{"formula": "Ge-O bond breaking by H₂O₂(aq), without O-O scission, in SiGe modeled as a Ge(SiH₃)₃-OH cluster", "case": "3 further explicit waters, etchant at 1 mol/L, direct path with no adduct", "xc": "ωB97M-V/SMD//B3LYP-D4", "remark": "this method missed its lab check", "free energy of the pre-reaction complex with respect to the isolated reactants at 25 °C [kJ mol⁻¹]": 21.2, "Gibbs free energy of the transition state (Ge–O formation, Ge–O cleavage and 4 H transfers) relative to the separated reactants at 25 °C [kJ mol⁻¹]": 100.9, "Gibbs energy ΔG of the post-reactive complex relative to the reactants at infinite separation (25 °C) [kJ mol⁻¹]": 18.8}
{"formula": "water-induced Si–O bond rupture facilitated by aqueous NH₃ in the organosilicate low-k model compound Si(OSiH₃)(CH₃)₂-OSiH₃", "case": "3 further explicit waters, etchant at 1 mol/L, associative path", "xc": "PBE0-D3(BJ)/SMD//B3LYP-D4", "remark": "this method missed its lab check", "free energy of the pre-reaction complex with respect to the isolated reactants at 25 °C [kJ mol⁻¹]": 29.7, "free energy of TS1 (Si–O formation with H transfer) relative to the isolated reactants at 25 °C [kJ mol⁻¹]": 78.6, "Gibbs free energy change for forming the intermediate adduct from the separated reactants at 25 °C [kJ mol⁻¹]": 76.5, "Gibbs energy of the Si–O cleavage transition state (TS2) at 25 °C measured from the reactants at infinite separation [kJ mol⁻¹]": 86.8, "Gibbs energy ΔG of the post-reactive complex relative to the reactants at infinite separation (25 °C) [kJ mol⁻¹]": 24.9}